Compound	System	Theory	Remark	Effective correlation energy U (negative for negative-U behavior), charge state -3 [eV]
Si vacancy near the interface of nitrided SiO2 on the polar faces of 4H-SiC	0.6 Å into the 4H-SiC from interface 1, the Si face, (0001), of 4H-SiC against nitrided SiO2, at a site bonded to 3 C + 1 N	HISS	one site in one model; the same calculation in HSE06 missed its lab check	0.63